Simulation summary

## Hf<sub>3</sub>SiN in Cmcm
DFT-r2SCAN results
first-neighbor distance r(Hf–N): 2.21 Å
first-neighbor distance r(Hf–Si): 2.67 Å

## Zn<sub>2</sub>MnTeO<sub>6</sub> in C2/c
r2SCAN+U results
first-neighbor distance r(Te–O): 1.91 Å
first-neighbor distance r(Zn–O): 1.93 Å
first-neighbor distance r(Mn–O): 2.13 Å

## RbNpNbO<sub>6</sub> (rubidium neptunium niobium oxide) in Imma
r2SCAN+U results
first-neighbor distance r(Nb–O): 1.95 Å
first-neighbor distance r(Np–O): 2.04 Å
first-neighbor distance r(Rb–O): 3.23 Å

## Y5Ru4Pt in P4/mmm
DFT-r2SCAN results
first-neighbor distance r(Y–Ru): 2.91 Å
first-neighbor distance r(Y–Pt): 2.99 Å

## CuNpO<sub>2</sub>(TeO<sub>3</sub>)<sub>2</sub> in P-1
r2SCAN+U+rVV10 results
first-neighbor distance r(Te–O): 1.88 Å
first-neighbor distance r(Np–O): 1.89 Å
first-neighbor distance r(Cu–O): 1.93 Å

## LiAg<sub>2</sub>AsS<sub>4</sub> in I-42m
DFT-r2SCAN results
first-neighbor distance r(As–S): 2.19 Å
first-neighbor distance r(Ag–S): 2.53 Å
first-neighbor distance r(Li–S): 2.53 Å

## Hf<sub>2</sub>Ta<sub>4</sub>C<sub>3</sub>As<sub>3</sub> in C2/c
DFT-r2SCAN results
first-neighbor distance r(Ta–C): 2.23 Å
first-neighbor distance r(Hf–C): 2.29 Å
first-neighbor distance r(Hf–As): 2.67 Å

## Ba<sub>2</sub>MgAl<sub>2</sub> intermetallic in C2/m
DFT-r2SCAN results
NN Al–Al separation: 2.56 Å
first-neighbor distance r(Mg–Al): 2.95 Å
first-neighbor distance r(Ba–Mg): 3.49 Å
first-neighbor distance r(Ba–Al): 3.53 Å

## Li<sub>4</sub>Dy<sub>3</sub>TmTe<sub>8</sub> (lithium dysprosium thulium telluride) in R-3m
r2SCAN+rVV10 results
first-neighbor distance r(Li–Te): 3.02 Å
first-neighbor distance r(Tm–Te): 3.04 Å
first-neighbor distance r(Dy–Te): 3.06 Å

## CeTc<sub>4</sub>P<sub>2</sub> (cerium technetium phosphide) in Cmmm
DFT-r2SCAN results
first-neighbor distance r(Tc–P): 2.41 Å
first-neighbor distance r(Ce–P): 3.11 Å

## RuVCl6 in P31m
r2SCAN+U+rVV10 results
first-neighbor distance r(Ru–Cl): 2.35 Å
first-neighbor distance r(V–Cl): 2.37 Å

## CuFeI2Cl2 in P1
r2SCAN+U+rVV10 results
first-neighbor distance r(Fe–Cl): 2.24 Å
first-neighbor distance r(Cu–Cl): 2.30 Å
first-neighbor distance r(Fe–I): 2.57 Å